Within r²SCAN+DMFT at 600 K with a fixed double counting, Al10Co3Fe7 (P2/m, No. 10) is found to have a spectral weight on magnetic ions normalised to the total at the poorer edge of the DMFT energy gap, assigned 0 if there is no gap or a broad band sets it of 0.00 %.
Within r2SCAN, CuRh2Mo (P6_3/mmc, No. 194) is found to have a magnetization M of 0.00 μB per atom.